First-principles data

trigonal Bi4Sb2S3 (space group P-3m1, no. 164), +0.75% biaxial strain in the (0001) plane | r2SCAN+D3(BJ) | energy relative to the unstrained cell 0.963 meV/atom | mean in-plane stress, positive in tension 0.723 GPa
orthorhombic GeSiC (space group Imm2, no. 44), +3% uniaxial strain along [100], other dimensions held | GFN1-xTB (tight binding) | energy relative to the unstrained cell 9.682 meV/atom | uniaxial stress, positive in tension 6.679 GPa
monoclinic Ga2Cu2SeTe3 (space group C2, no. 5), -3.6% biaxial strain in the (001) plane | DFT-r2SCAN | energy relative to the unstrained cell 21.18 meV/atom | mean in-plane stress, positive in tension -3.743 GPa
Be2PN3 (space group Cmc21), +1.5% uniaxial strain along [001], other dimensions held | r2SCAN+D3(BJ)-ATM | energy relative to the unstrained cell 3.166 meV/atom | uniaxial stress, positive in tension 8.607 GPa
trigonal Ga2In2PSb3 (space group P3m1, no. 156), +1.6% uniaxial strain along [0001], other dimensions held | DFT-HSE06 | energy relative to the unstrained cell 2.674 meV/atom | uniaxial stress, positive in tension 1.762 GPa
Y2SSe2 (space group Immm), +3% biaxial strain in the (100) plane, other dimensions held | PET-OMAD-S (machine-learned potential) | energy relative to the unstrained cell 17.88 meV/atom | mean in-plane stress, positive in tension 3.224 GPa
CuAu-ordered AlCuSe2, +1.6% uniaxial strain along [110], other dimensions held | DFT (LDA) | energy relative to the unstrained cell 1.245 meV/atom | uniaxial stress, positive in tension 1.231 GPa
rhombohedral BiLi2NaI6 (space group R3, no. 146), +1.5% biaxial strain in the (0001) plane | AM05 | energy relative to the unstrained cell 1.188 meV/atom | mean in-plane stress, positive in tension 0.373 GPa
rhombohedral Cd5S2Se3 (space group R3m, no. 160), -0.5% biaxial strain in the (0001) plane | vdW-DF2 | energy relative to the unstrained cell 0.458 meV/atom | mean in-plane stress, positive in tension -0.354 GPa
tetragonal Cu2AgSbTe4 (space group I-42m, no. 121), -1.5% biaxial strain in the (110) plane | MACE-MPA-0 (machine-learned potential) | energy relative to the unstrained cell 2.644 meV/atom | mean in-plane stress, positive in tension -0.928 GPa
V5Ni (space group P2/m), +1.5% biaxial strain in the (001) plane | MEAM (force field) | energy relative to the unstrained cell 5.375 meV/atom | mean in-plane stress, positive in tension 4.269 GPa
rhombohedral Al4C3 (space group R-3m, no. 166), -1.5% biaxial strain in the (11-20) plane | PET-OMAD-S (machine-learned potential) | energy relative to the unstrained cell 5.535 meV/atom | mean in-plane stress, positive in tension -5.197 GPa
monoclinic Si3C2 (space group Cm, no. 8), -0.8% biaxial strain in the (001) plane | MEAM (force field) (remark: doubtful: it relaxed to a cell whose proportions differ from the given one's by over 8%) | energy relative to the unstrained cell -19.16 meV/atom | mean in-plane stress, positive in tension 6.294 GPa
Pt2P3N (space group P21), -1.5% uniaxial strain along [010] | MACE-MPA-0 (machine-learned potential) | energy relative to the unstrained cell 1.969 meV/atom | uniaxial stress, positive in tension -2.940 GPa
rhombohedral GaIn3Se2S2 (space group R3m, no. 160), -1% biaxial strain in the (0001) plane | PBEsol+D3 | energy relative to the unstrained cell 1.504 meV/atom | mean in-plane stress, positive in tension -0.966 GPa
half-Heusler RhScTe, +1.5% biaxial strain in the (001) plane | DFT-PBEsol | energy relative to the unstrained cell 5.415 meV/atom | mean in-plane stress, positive in tension 2.799 GPa
tetragonal HgRb2O2 (space group I4/mmm, no. 139), -1% biaxial strain in the (110) plane | PET-OMat-S+D3(BJ) (machine-learned potential) | energy relative to the unstrained cell 1.039 meV/atom | mean in-plane stress, positive in tension -0.721 GPa
monoclinic SnPb5Te6 (space group C2/m, no. 12), +0.75% biaxial strain in the (100) plane | GFN1-xTB (tight binding) | energy relative to the unstrained cell 0.789 meV/atom | mean in-plane stress, positive in tension 0.586 GPa
hexagonal ZnTe (space group P6422, no. 181), +2.4% biaxial strain in the (11-20) plane | BEEF-vdW | energy relative to the unstrained cell 7.954 meV/atom | mean in-plane stress, positive in tension 1.961 GPa
tetragonal NbFr2OF5 (space group I4mm, no. 107), -1.5% uniaxial strain along [100] | DFT-PBEsol | energy relative to the unstrained cell 0.202 meV/atom | uniaxial stress, positive in tension -0.184 GPa
rhombohedral GaInSSe (space group R3m, no. 160), -2% biaxial strain in the (0001) plane | rev-vdW-DF2 | energy relative to the unstrained cell 6.635 meV/atom | mean in-plane stress, positive in tension -2.016 GPa
orthorhombic SiO2 (space group Ibam, no. 72), -1.2% uniaxial strain along [100] | Tersoff (force field) | energy relative to the unstrained cell 0.438 meV/atom | uniaxial stress, positive in tension -0.805 GPa
wurtzite BeO (space group P63mc, no. 186), +3.6% uniaxial strain along [1-100], other dimensions held | DFT-r2SCAN | energy relative to the unstrained cell 11.44 meV/atom | uniaxial stress, positive in tension 15.03 GPa
GaAl6P4As3 (space group R3m), +1% biaxial strain in the (11-20) plane | GFN1-xTB (tight binding) | energy relative to the unstrained cell 1.788 meV/atom | mean in-plane stress, positive in tension 1.310 GPa
orthorhombic Si7C (space group Pmm2, no. 25), +1.2% uniaxial strain along [010] | Tersoff (force field) | energy relative to the unstrained cell 1.262 meV/atom | uniaxial stress, positive in tension 1.990 GPa
tetragonal GaAs (space group P42/mnm, no. 136), +2.4% biaxial strain in the (001) plane | DFT-PBEsol | energy relative to the unstrained cell 10.38 meV/atom | mean in-plane stress, positive in tension 2.815 GPa
pyroxene-type GaBiO3, +1.5% biaxial strain in the (010) plane, other dimensions held | PET-OMAD-S (machine-learned potential) | energy relative to the unstrained cell 3.636 meV/atom | mean in-plane stress, positive in tension 2.717 GPa
triclinic AlGaCdSSe3 (space group P1, no. 1), -1% biaxial strain in the (001) plane | SevenNet-0 (machine-learned potential) | energy relative to the unstrained cell 0.626 meV/atom | mean in-plane stress, positive in tension -0.388 GPa
InGaAl2N4 (space group P-42m), +2% biaxial strain in the (001) plane | vdW-DF | energy relative to the unstrained cell 5.870 meV/atom | mean in-plane stress, positive in tension 3.681 GPa
Ruddlesden-Popper Ba2ZrO4 (space group I4/mmm), +1% uniaxial strain along [100] | vdW-DF | energy relative to the unstrained cell 0.924 meV/atom | uniaxial stress, positive in tension 1.632 GPa
antimonselite (Sb2Se3), -3% biaxial strain in the (100) plane | DFT (LDA) | energy relative to the unstrained cell 12.38 meV/atom | mean in-plane stress, positive in tension -2.470 GPa
orthorhombic Mg5S3SeTe (space group Imm2, no. 44), +2.25% shear strain between [100] and [010] | DFT-PBEsol | energy relative to the unstrained cell 0.424 meV/atom | shear stress 0.240 GPa